DFT results

Calculations on ScNbSi (Fmmm) (+1.5% shear strain between [001] and [010]) with DFT (PBEsol) yield a computed E_gap of 0.0 eV.
With DFT (PBE), we obtain for NbMoCo4 (F-43m) (-2.4% biaxial strain in the (001) plane) a density of electronic states g(E) within roughly 0.2 eV on either side of the Fermi level of 1.713 states/eV per atom.
With DFT (PBE), we obtain for tetragonal BaPbTi2O6 (I4mm) (+1% (110) biaxial strain) a lattice strain Δd/d0 of the (110) planes of -0.816 %.
Calculations on trigonal Mg3H4O5 (P-3m1) with MACE-MPA-0+D3(BJ) (machine-learned potential) yield a V/N of 8 Å³/atom.
Calculations on Re3MoO12 (P4/mmm) with PET-OMat-S (machine-learned potential) yield a bulk modulus of 225 GPa.
Calculations on tetragonal Ca2WTeO8 (I-4) with SevenNet-0 (machine-learned potential) (remark: without LO-TO splitting) yield a highest Γ-point phonon frequency of 832 cm^-1.
With DFT (PBEsol), we obtain for Zr2CN (P4/mmm) (+3% uniaxial strain along [001]) a lowest q = 0 optical phonon frequency ν_opt (minus sign if imaginary) of 206.5 cm^-1.
With DFT (PBE), we obtain for orthorhombic ordered Sn0.5Ge0.5O2 (Cmmm) (+1.5% shear, axes [010] and [001]) a lowest q = 0 optical phonon frequency ν_opt (minus sign if imaginary) of 120.4 cm^-1.